We ran HSE12 on the (001) surface of NbGaF6 (space group Fm-3m) (13.4 Å film) and found that its theoretical band gap is 4.11 eV.
When a neutral O interstitial in GaSrNaF6 (space group P312) (pure-element reservoirs, 27-atom supercell) is calculated with HSE06 hybrid DFT, the formation energy is 2.62 eV.
When Ag3CdBi8S15 (space group P1) (middle pair) is calculated with r2SCAN meta-GGA (remark: doubtful: the reference from which the result counts may be unsound), the interaction energy of the pair (negative for attraction) is 0.752 eV.
We ran r2SCAN+SOC on Ti2IrPtCu2Al2 (space group P-4m2) and found that its density of states within about 0.4 eV of the Fermi level is 0.501 states/eV per atom.